Calculated properties

We ran a collision-limit estimate on CCSD(T)//PBE0-D3(BJ) with Lindemann falloff on the gas-phase reaction Ru(CH2CHCHCH2)(PhEt) → Ru(PhEt) + CH2CHCHCH2 (PhEt: ethylbenzene) (remark: not checked against measurements; the products need a change of spin) and found that its log10 of an upper bound on the rate constant in s⁻¹ (300 °C, in 100 Pa of N2) is -13.3.

When an O atom (bonded to 2 Ga and 1 Zn at 1.88 to 1.92 Å) in amorphous Ga-Zn-O with Ga:Zn = 5:1 (defect-free quenched configuration #2) is calculated with r2SCAN with semicore states (remark: such values missed their lab check; a learned potential made the glass), the quadrupole coupling C_Q of ¹⁷O is 3.93 MHz.